Simulation summary

formula  space group  case  theory  remark  result
CF4 adsorbed on OH-terminated amorphous HfO2 (6.7 OH nm⁻²)  -  intact molecule, surface coverage 0.84 nm^-2  r2SCAN+rVV10  one small patch, and a learned potential made the glass  shortest interfacial F-Hf bond, adsorbate F to substrate Hf 2.94 Å; maximum adsorption-induced C–F bond length change 0.008 Å
α-quartz SiO2  P3221  vacancy of Si next to interstitial H, charge +1, spin 1, about C1 symmetry, nucleus: O with 1 O at 1.21 Å, part of the defect and with the most spin  r2SCAN on HSE06 geometries  in a test radical the isotropic part was over 25% off the all-electron value  isotropic ¹⁷O hyperfine constant A_iso -55.0 MHz; ¹⁷O dipolar hyperfine coupling T (A∥ = a_iso + 2T) 47.7 MHz
a-InGaZnO4 obtained at a quenching rate of 3 K ps⁻¹  -  O atom (neighbours Ga at 1.81 Å (which has 4 O), Ga at 1.91 Å (6 O), In at 2.23 Å (6 O); H at 2.10 Å; 2.1 Å from the defect) at interstitial H (charge 0; as H on metal; nearest metals Zn at 1.7 Å, Ga at 2.2 Å, Ga at 2.7 Å, In at 2.9 Å and Zn at 3.2 Å)  r²SCAN  a learned potential made the glass; this form is never the stable one in HSE06  spin-up minus spin-down s-electron count in the atomic PAW sphere 0.005 electrons; p contribution to the atom's net spin in its projector augmented-wave (PAW) sphere 0.111 electrons
clean ruthenium (0001) surface  -  RuO4 adsorbed on a full inhibitor layer of trimethylamine (bound by NMe3 → C3H8N* + ½ H2; 3.2 per nm²), less one molecule per cell,, surface cell area 1.57 nm²  rev-vdW-DF2//r2SCAN+rVV10  not checked against measurements  energy of molecular adsorption, with negative values meaning bound -4.14 eV
H2S adsorbed on an amorphous Si3N4 surface carrying 4.3 NH2 and 4.3 NH groups per nm²  -  intact molecule, surface coverage 0.86 nm^-2  r2SCAN+rVV10  one small patch, and a learned potential made the glass; the surface is metastable, as it has a lower form  Q_Bader(adsorbate), net -0.06 e; adsorption-induced vacuum level shift 0.46 eV
the reaction CH3C(O)CC(CH3)O* → CH3C(O)CC(CH2)O* + H* on Mo(110)  -  -  optB88-vdW//rev-vdW-DF2  the same calculation in rev-vdW-DF2 missed its lab check  reaction barrier measured from the adsorbed reactant 0.73 eV
Si(100)-(2×1), with one OH and one H on each dimer, and every OH on the same side of the row  -  gain peak (mostly the antisymmetric C-H stretch of CH3 bonded to N) in the infrared difference spectrum (after less before, reacting groups only, field normal to the surface, 20 cm-1 line width) of the step O-H* + Hf(NEtMe)4 → O-Hf(NEtMe)3* + HNEtMe, 1.2 nm² cell  r2SCAN+rVV10  not checked against measurements; this method's intensities are noisy on Si and Ge, and weak ones by twofold or more; the product may have lower forms  ΔIIR gained per cell (equal-height single line) 22 km/mol
B-doped wurtzite GaN with B on 16.7% of cation sites  -  σ = 0, single SQS configuration, Ga40B8N48  HSE  the same calculation in r2SCAN+rVV10 missed its lab check  electronic dielectric constant in the basal plane 5.09; ε∞,∥ 5.29